WMoTe4, two-dimensional structure; DFT-PBE; lattice parameter along the a axis: 3.487 Å; b-axis lattice constant: 6.339 Å; z_max − z_min of the atomic positions: 4.165 Å
MgO in Fm-3m; DFT-PBEsol; lattice parameter along the a axis: 4.210 Å; vs lab value: a = 4.213 Å (bulk)
orthorhombic NaLiMn2O4 in No. 25, point defect Ni_Mn (site 2 of 2), x_Ni = 12.5%; DFT-PBEsol; lattice parameter along the a axis: 2.816 Å; b-axis lattice constant: 4.691 Å; unit cell dimension c: 6.018 Å; mean dopant-site bond length (CN = 4): 1.868 Å; change in average atomic volume: -1.859 %
orthorhombic NaCoF4 in No. 65; DFT-PBEsol; lattice parameter along the a axis: 6.877 Å; b-axis lattice constant: 7.134 Å; unit cell dimension c: 3.120 Å
rhombohedral In2GaAlO6 in No. 146; DFT-PBEsol; lattice parameter along the a axis: 5.228 Å; unit cell dimension c: 13.74 Å
γ-LiV2O5, point defect W_V (8-fold site), 1 out of 8; DFT (r2SCAN); lattice parameter along the a axis: 7.408 Å; b-axis lattice constant: 6.690 Å; unit cell dimension c: 7.626 Å; mean shortest interatomic distance from the doping site: 1.808 Å; change in average atomic volume: 0.934 %
rhombohedral Mg5Pb in No. 155; DFT-PBEsol; lattice parameter along the a axis: 5.571 Å; unit cell dimension c: 15.62 Å
trigonal SnSi4C5 in No. 156, point defect Ga_Si (site 1 of 4), 1 out of 16; DFT-PBEsol; lattice parameter along the a axis: 3.175 Å; unit cell dimension c: 13.14 Å; change in average atomic volume: 0.587 %
orthorhombic PtMo3Se8 in No. 25; rVV10; lattice parameter along the a axis: 3.386 Å; b-axis lattice constant: 13.06 Å; unit cell dimension c: 5.908 Å
trigonal MgZnO2 in No. 156, point defect Al_Zn, 1 out of 9; DFT-PBEsol; lattice parameter along the a axis: 3.265 Å; unit cell dimension c: 5.144 Å; mean dopant-site bond length (CN = 4): 1.805 Å; change in average atomic volume: 0.123 %
trigonal Si2CGe in No. 156; DFT-PBE; lattice parameter along the a axis: 3.486 Å; unit cell dimension c: 11.80 Å; D_calc: 3.765 g/cm³; nearest-neighbor distance averaged over all atoms: 2.069 Å; minimum distance between any two atoms: 1.903 Å
tetragonal Mg3Zn2O5 in No. 139, point defect In_Zn, x_In = 10%; DFT (r2SCAN); lattice parameter along the a axis: 3.011 Å; unit cell dimension c: 21.45 Å; mean dopant-site bond length (CN = 6): 2.185 Å; change in average atomic volume: 2.607 %
rhombohedral InGaPAs in No. 160, point defect Te_As (next to 4 Ga), 1 out of 8; DFT (r2SCAN); lattice parameter along the a axis: 4.130 Å; unit cell dimension c: 40.48 Å; mean dopant-site bond length (CN = 4): 2.709 Å; change in average atomic volume: 2.643 %
LiScCoH5 in P4/nmm, Ti substituting for Sc, 1 in 4; DFT-PBE; lattice parameter along the a axis: 4.464 Å; unit cell dimension c: 6.534 Å; mean dopant-site bond length (CN = 8): 2.054 Å; change in average atomic volume: -2.541 %
GeSSe, two-dimensional structure; DFT-PBE; lattice parameter along the a axis: 3.541 Å; nearest-neighbor distance averaged over all atoms: 2.495 Å; z_max − z_min of the atomic positions: 2.907 Å; average distance d_avg from Ge to the 6 nearest atoms: 2.509 Å
tetragonal TaWCo6 in No. 123; DFT-PBEsol; lattice parameter along the a axis: 5.046 Å; unit cell dimension c: 3.566 Å; D_calc: 13.14 g/cm³; nearest-neighbor distance averaged over all atoms: 2.499 Å; average distance d_avg from W to the 12 nearest atoms: 2.508 Å
natisite-type Li2TiGeO5, point defect Ga_Ge, 1 out of 4; DFT-PBEsol; lattice parameter along the a axis: 6.619 Å; unit cell dimension c: 4.454 Å; mean dopant-site bond length (CN = 4): 1.840 Å; change in average atomic volume: 1.116 %
SnF4 in I4/mmm; r²SCAN+D3(BJ); lattice parameter along the a axis: 4.072 Å; unit cell dimension c: 7.702 Å; D_calc: 5.062 g/cm³; nearest-neighbor distance averaged over all atoms: 1.954 Å; mean interlayer distance: 3.851 Å; vs lab value: a = 4.048, c = 7.93 Å (SnF4 type), density = 4.78 g/cm³ (292 K)
trigonal BaSrCd4As4 in No. 164; DFT (r2SCAN); lattice parameter along the a axis: 4.517 Å; unit cell dimension c: 15.19 Å
KLuF4 in R-3m; DFT-PBEsol; lattice parameter along the a axis: 3.913 Å; unit cell dimension c: 20.68 Å; D_calc: 5.269 g/cm³; nearest-neighbor distance averaged over all atoms: 2.261 Å; minimum distance between any two atoms: 2.112 Å; vs lab value: KLuF4 (phase not stated): density = 5.2 g/cm³
HfZrO4 in P21/m; DFT-PBEsol; lattice parameter along the a axis: 5.161 Å; b-axis lattice constant: 3.575 Å; unit cell dimension c: 7.149 Å; D_calc: 8.403 g/cm³; nearest-neighbor distance averaged over all atoms: 2.069 Å; lattice angle β of the conventional cell: 90.00 deg
hexagonal manganese diboride in No. 191, point defect Co_Mn, 1 out of 8; DFT-PBE (remark: not the ground state); lattice parameter along the a axis: 2.989 Å; unit cell dimension c: 2.910 Å; mean dopant-site bond length (CN = 12): 2.250 Å; change in average atomic volume: -0.471 %
TaMoS2Se2 in Pm; PBE+D3(BJ); lattice parameter along the a axis: 5.709 Å; b-axis lattice constant: 3.300 Å; unit cell dimension c: 6.364 Å; D_calc: 7.277 g/cm³; nearest-neighbor distance averaged over all atoms: 2.469 Å; lattice angle β of the conventional cell: 108.3 deg
tetragonal CaCuO2 in No. 123, point defect Sr_Ca, 1 out of 8; DFT-PBE; lattice parameter along the a axis: 3.891 Å; unit cell dimension c: 3.248 Å; mean dopant-site bond length (CN = 8): 2.601 Å; change in average atomic volume: 1.611 %